Simulation summary

Zr<sub>2</sub>TaNbSe<sub>4</sub>Te<sub>4</sub> (C2/m, No. 12) | PET-OMAD-S (machine-learned potential) (remark: doubtful: it includes the strain energy of another functional's geometry) | energy of mixing from ZrTaSe2Te2 and ZrNbSe2Te2 in the P-3m1 structure -0.116 meV/atom